Y/H co-doped Hf0.5Zr0.5O2 (antipolar o-phase, Pbca, 3.12% Y on cation sites, 1.56% H on anion sites), zero pressure, one Zr16Hf15YO63H SQS / HSE06 on r2SCAN+rVV10 geometries (remark: not checked against measurements) / calculated bandgap (counting any defect levels): 5.59 eV
α-PbO2-type TiO2 with 1 Be and 1 W both substituting for Ti per 16 formula units, lowest in energy of the arrangements tried, cell shape and volume relaxed, space group P1 / HSE06 on r2SCAN+rVV10 geometries (remark: not checked against measurements; the α-PbO2-type cell is partly reconstructed; the α-PbO2-type cell's phonons weren't tested) / calculated bandgap: 3.97 eV
polar orthorhombic Pca21 phase of HfO2 in which yttrium replaces 12.5% of the cations, filling consecutive cation planes normal to c one at a time, and 3.12% of the oxygen atoms are removed for charge balance, no applied stress or strain, modeled with a Hf28Y4O62 cell / HSE06 on r2SCAN+rVV10 geometries (remark: not checked against measurements; a more distorted form of the stress-free polar phase is lower) / calculated bandgap (counting any defect levels): 5.00 eV
scandium-doped HfO2 in the polar Pca2_1 phase, Sc on 6.25% of cation sites with compensating V_O on 1.56% of O sites, epitaxially strained to the (111) plane of the polar phase at 0% biaxial strain, in its own lowest-energy orientation, single Hf30Sc2O63 SQS / r²SCAN (remark: not checked against measurements) / calculated bandgap (counting any defect levels): 3.99 eV